compound, space group, case, theory, remark, result
amorphous HfO2 film on amorphous InGaZn4O7, -, "added N atom (bonded to 1 H at 1.02 Å, 1 Ga at 1.91 Å, 1 Zn at 2.02 Å and 1 Hf at 2.16 Å; 0.7 Å into the amorphous InGaZn4O7 from the interface) at an O vacancy with added NH (charge 0; 1.2 Å into the amorphous InGaZn4O7 from the interface) in a stack", r2SCAN ΔSCF on HSE06 geometries, atoms' shifts narrowly missed their lab check; one small model of the interface, "core-level N 1s binding energy (from the valence band maximum of amorphous InGaZn4O7, calibrated to one measured line) 395.54 eV"
a free-standing (101) film of 5 cation layers cut from tetragonal (P42/nmc) HfO2, -, "indexed on a 3.6 × 3.6 × 5.2 Å cell, with 1 × (O replaced by 2 Cl) on each face per 45 Å² cell", one-shot HSE06 on r2SCAN+rVV10 orbitals and geometries, not checked against measurements; the k-mesh can miss a band edge, ionisation energy (mean of both faces) 8.54 eV; electron affinity (mean of both faces) 3.01 eV; calculated band gap (counting any surface states) 5.52 eV
adatom of lanthanum on the (101)-oriented surface of ThSi2-type LaSi2 terminated by silicon atoms, -, unreconstructed, r2SCAN + transition-state theory with r2SCAN vibrations, "this method missed its lab check on pure metals' adatoms; its lowest form is Si vacancy plus Si adatom plus La adatom; a lower path may exist; a lower form of the defect may exist; another, rearranged cut of this plane is lower; this ideal face wouldn't be stable in equilibrium", log10 of the defect's own diffusion coefficient in cm²/s at 300 °C (along [010]) -18.7
gaseous InCl(OiPr), -, name: chloro(isopropoxo)indium, CCSD(T)//ωB97X-D3(BJ), not checked against measurements; the ion is at best metastable, adiabatic ionization energy 7.48 eV
"Si(110), with one H on each top Si atom, after replacing 9.6 H per nm² by Br", -, "reaction H(surface) + 1/2 Br2(g) → Br(surface) + 1/2 H2(g), 1.25 nm² cell", r2SCAN+rVV10, "this method missed its lab check on metals; a rebuilt layer, which a real surface needn't reach", mean reaction energy (from zero up to this coverage) -1.16 eV
the gas-phase dissociative ionization e⁻ + InF3(NCMe) → InF2(NCMe)⁺ + F + 2 e⁻, -, NCMe: acetonitrile, r2SCAN-D4//ωB97X-D3(BJ), not checked against measurements, thermochemical threshold energy at 0 K 11.89 eV
reaction of TaF5 with SiH4 to form Ta(SiH3)F4 and HF in the gas phase, -, -, ωB97X-D3(BJ), -, reaction entropy at 298 K and 1 bar 25.1 J/(mol K); zero-point contribution to the reaction enthalpy 0.6 kJ/mol
aqueous-phase scission of the silicon–germanium bond in SiH2(OH)-GeH3 (a molecular model for SiGe) by HF, -, "extra explicit waters: 3, etchant: 1 M, mechanism: associative", PBE0-D3(BJ)/SMD//B3LYP-D4, this method missed its lab check; the change with temperature is unreliable; ωB97M-V's barriers for Ge and SiGe are far above those from measured etch rates, "log10 of the Eyring rate per bond in s⁻¹ (80 °C, 1 mol/L of etchant) 2.0"
gaseous TiBr⁻, -, "triplet, anion of: titanium monobromide", ωB97X-D3(BJ), -, Hirshfeld charge on the Ti atom -0.55 e; Hirshfeld charge on the Br atom -0.45 e; Hirshfeld spin population on the Ti atom 1.97; Hirshfeld spin population on the Br atom 0.04
"AlN in the flat-layer P6_3/mmc-type hexagonal structure (planarity imposed), 41.7% of cation sites occupied by Sc", -, "zero stress, one Al28Sc20N48 special quasirandom structure (SQS)", HSE06 on r2SCAN+rVV10 geometries, this method missed its lab check, calculated band gap (counting any defect levels) 2.49 eV
hexagonal cobalt (Co), "P63/mmc, no. 194", "cleavage fracture on a (0001) plane decorated with Ag_Co substitutional defects, Γ_Ag = 4.78 nm⁻² (1 per 4 primitive 2D cells), cell charge q = 0, cleaved between atomic planes spaced by 1.98 Å", PBEsol, -, "rigid separation energy (at a rigid opening of 2.2 Å) 4.182 J/m²; rigid separation energy (rigidly separated, far apart) 4.483 J/m²"
a-InGaZnO4 (cooling rate 3 K/ps), -, "Ga atom (bonded to 4 O; 2.79 Å from the defect) at an O vacancy holding two H (charge 0; as two H on metals; the missing O was bonded to 3 In and 1 Zn; nearest metals Zn at 1.9 Å, In at 2.2 Å, In at 2.2 Å, In at 2.3 Å and Ga at 3.1 Å)", HSE06 on r2SCAN geometries, such values missed their lab check; a learned potential made the glass, quadrupole coupling C_Q of ⁷¹Ga 15.5 MHz
an intermediate of the gas-phase ligand exchange Co(acac)2 + BH3 → CoH(acac) + BH2OC(CH3)(CHC(CH3)(O)), -, "quartet, with both the old and the new bonds; acac: acetylacetonate", ωB97X-D3(BJ), -, Co-O distance (bond that the reaction breaks) 2.02 Å; Co-O Mayer bond order (bond that the reaction breaks) 0.60; B-H distance (bond that the reaction breaks) 1.28 Å; B-H Mayer bond order (bond that the reaction breaks) 0.71; Co-H distance (bond that the reaction forms) 1.82 Å; Co-H Mayer bond order (bond that the reaction forms) 0.30
CH3F adsorbed on α-cristobalite SiO2(101) with 2.4 OSiMe3 and 2.4 OH per nm², -, "coverage 0.61 per nm², intact", r2SCAN+rVV10, one of several forms of this termination, net Bader charge on the adsorbate -0.01 e; vacuum level shift on adsorption -0.09 eV
neutral Fe atom interacting with a neutral Tc atom in vacuum, -, for the lowest-energy unrestricted determinant found, scalar-relativistic MP2, "less sure, as one determinant describes the pair poorly; unlike r2SCAN's", net number of unpaired spins (1.5 Å apart) 3; net number of unpaired spins (1.8 Å apart) 1
amorphous ZrF4, -, "reaction Zr* + 4 F* + 4 SiCl4(g) → Zr vacancy + ZrCl4(g) + 4 SiFCl3(g) at a top Zr atom (originally bonded to 6 F), 1.39 nm² cell", ωB97M-V//r2SCAN+rVV10, r2SCAN+rVV10 missed its lab check on which materials etch; one site of one small amorphous model, overall reaction energy per atom removed 1.76 eV
neutral Ti atom interacting with a neutral Cd atom in vacuum, -, "energies in the center-of-mass system, collision at zero impact parameter, lowest state found", scalar-relativistic ωB97M-V, not checked against measurements, distance of closest approach (at 1 eV) 2.343 Å; distance of closest approach (at 3 eV) 2.041 Å; distance of closest approach (at 10 eV) 1.701 Å; distance of closest approach (at 30 eV) 1.393 Å; distance of closest approach (at 100 eV) 1.080 Å; distance of closest approach (at 300 eV) 0.827 Å
polar orthorhombic (Pca21) Hf0.5Zr0.5O2 with Sc on 6.25% of the cation sites and compensating vacancies on 1.56% of the O sites, -, "(001) layer under equibiaxial strain of -3%, one Hf15Zr15Sc2O63 special quasi-random cell, domain-wall-free switching with interchange of spacer and polar sublayers", r2SCAN+rVV10, -, mean travel of the anions relative to the cations 0.577 Å; effective charge of an anion over its travel -2.07 e
the gas-phase dissociative ionization e⁻ + MoF2 → MoF + F⁺ + 2 e⁻, -, -, PBE0-D3(BJ)//ωB97X-D3(BJ), not checked against measurements, thermochemical threshold energy at 0 K 22.55 eV
the gas-phase reaction HfCl4 + Si(CH3)(OSiH3)3 → Hf(CH3)Cl3 + SiCl(OSiH3)3, -, second reactant: a molecular model of a methyl; surface modeled: a low-k organosilicate, transition-state theory with Eckart tunneling on PBE0-D3(BJ)//ωB97X-D3(BJ), "not checked against measurements; another of the model's groups binds in the highest saddle, which may lie too low", "log10 of the rate constant in cm³ molecule⁻¹ s⁻¹ (100 °C, high-pressure limit) -34.8; log10 of the rate constant in cm³ molecule⁻¹ s⁻¹ (200 °C, high-pressure limit) -30.9; log10 of the rate constant in cm³ molecule⁻¹ s⁻¹ (300 °C, high-pressure limit) -28.3; log10 of the rate constant in cm³ molecule⁻¹ s⁻¹ (400 °C, high-pressure limit) -26.4"
"NH2/NH-terminated amorphous Si3N4 (4.3 NH2/nm², 4.3 NH/nm²)", -, "reaction N-H* + Ru(EtCp)2 → N-Ru(EtCp)* + EtCpH (Ru(EtCp)2 = bis(ethylcyclopentadienyl)ruthenium) at a full inhibitor layer of trichloro(propyl)silane (bound by Si(nPr)Cl3 + H* → SiC3H7Cl2* + HCl; 2.6 per nm²), at a gas pressure of 10 Pa, in a 1.16 nm² simulation cell", transition-state theory on HSE06-D3(BJ)//r2SCAN+rVV10, not checked against measurements; a higher saddle may lie on the way; its edge-sharing tetrahedra may be unusually reactive; one patch of a glass that a learned potential made; the slab has a lower form; with estimated vibrations, Arrhenius activation energy of the reaction from the adsorbed state (250 °C) 4.42 eV; log10 of the rate constant of the reaction from the adsorbed state in s⁻¹ (250 °C) -29.7; log10 of the reverse rate constant in s⁻¹ (250 °C) 1.2; log10 of the reaction probability per collision (250 °C) -40.3
"clean Si(001)-2×1, with its top layer of Sb", -, "reaction Al (adatom) + Sb (top layer) → Al (top layer) + Sb (adatom) (incorporation of an adatom), A_cell = 2.36 nm²", r2SCAN+rVV10, not checked against measurements, incorporation energy (negative if favourable) 0.03 eV
Co substituting for Si at the coincidence interface of B20 CoSi(001) with Ti(0001), -, "one antisite atom in 1.15 nm², cells matched 6:15 at the surfaces, in-plane twist 0°, Ti strains 3.4% and -0.5%", RPBE, "the same calculation in r2SCAN missed its lab check; an idealized interface, with no sites tried inside the Ti; the partner has distorted; a lower structure may exist; the interface was relaxed in a higher electronic state; the conductor would break within itself first", Rice-Wang change in the work of separation per antisite atom (negative if embrittling) (antisite atom on the Ti fracture surface) 1.14 eV
"Li single atom on pristine 1T-phase PtS2 monolayer, free-standing", -, at its final position after adsorption, r2SCAN+rVV10, the spin state depends on the k-mesh, Hirshfeld moment of Li 0.03 μB; net spin moment 1 μB
rutile-structured TiO2 with Ti-site co-substitution of 1 Al and 1 Sb per 16-f.u. supercell, -, "lowest arrangement found, stress-free, space group Fmm2, the ideal rutile cell's axes a ≤ b", PBEsol, "not checked against measurements; the cell is polar, so this may be a frozen ferroelectric's response; undoped rutile TiO2 comes out much too soft; includes local shifts around the defects", ionic polarization from formal charges 1.2 μC/cm²
a-InGaZnO (In:Ga:Zn = 2:1:1), -, "O atom (bonded to 1 In and 2 Ga; 2.79 Å from the defect) at an O vacancy (charge +2; the missing O was bonded to 1 In, 1 Ga and 2 Zn; nearest metals Zn at 1.9 Å, Ga at 2.0 Å, In at 2.0 Å, Zn at 2.7 Å and Zn at 3.7 Å)", LAK on r2SCAN geometries, such values missed their lab check; a learned potential made the glass; includes a lasting rearrangement of the glass, quadrupole coupling C_Q of ¹⁷O 4.82 MHz
"F2 adsorbed on hydroxylated rutile SnO2(110), with 4.7 terminal OH and 4.7 bridging OH per nm²", -, "coverage 0.78 per nm², reacted: split into OHF (with OH from the surface, unbound) and F (on Sn), 1 F-F bond opened", HSE06-D3//r2SCAN+rVV10, not checked against measurements; depends on the slab's thickness; other products may be lower, reactive adsorption energy from the gas (negative if exothermic) -1.97 eV
intermediate of the gas-phase ligand exchange Mo(CH2CHCH2)Cp(CO)2 + AlCl3 → MoCpCl(CO)2 + Al(CH2CHCH2)Cl2, -, "spin multiplicity 1, containing both the breaking and the forming bonds", ωB97X-D3(BJ), -, Al-C distance (bond that the reaction forms) 1.96 Å; Al-C Mayer bond order (bond that the reaction forms) 1.01
orthorhombic titanium disilicide (TiSi2), "Fddd, no. 70", "unsupported 1.07-nm-thick nanosheet with (001) faces, made, short axis a, long axis c, 5 layers of atoms, ordered H adsorption on the top surface only, areal density 5.1 at./nm², temperature 300 K, transport direction [1-10]", PBEsol on rescaled r2SCAN geometries, not checked against measurements, ballistic conductance per width 4.43 G₀/nm; ballistic conductance per cross-sectional area 0.323 ×10¹⁵ S/m²; ratio to the bulk's ballistic conductance per area 0.518; ratio to the bulk's conductivity (at the same constant relaxation time) 0.280
"AlN in the flat-layer P6_3/mmc-type hexagonal structure (planarity imposed), 16.7% of cation sites occupied by Y", -, "Al40Y8N48 SQS supercell, one configuration, coherent with wurtzite (0001) at +3% biaxial strain", LDA, not checked against measurements, lattice constant a 3.302 Å; lattice constant c 4.421 Å
zincblende SiGe, -, "complex formed by a B dopant on a Ge site and a vacant Si site, ordered compound, not a random alloy, M_tot(q = -1) = 2 μB, M_tot(q = -2) = 1 μB", HISS, the spin is unsure; the pair isn't bound at some charges; such values missed their lab check, vertical photoionization energy (electron release from charge -2) 0.38 eV; vertical emission energy if radiative (hole capture at charge -2) 0.97 eV; vertical photoionization energy (hole release from charge -1) 1.33 eV
cubic Al1 Pt1, "P213, no. 198", "unsupported 1.69-nm-thick nanosheet with (111) faces, made, 24-atomic-layer slab, asymmetrically terminated, top ending in Pt and truncated 0.87 Å above the next Al layer, 300 K, J ∥ [10-1]", r2SCAN, not checked against measurements, ballistic conductance per width (Fermi level shifted by -0.2 eV) 4.58 G₀/nm; ballistic conductance per width (Fermi level shifted by -0.1 eV) 5.17 G₀/nm; ballistic conductance per width (Fermi level shifted by +0.1 eV) 3.98 G₀/nm; ballistic conductance per width (Fermi level shifted by +0.2 eV) 3.70 G₀/nm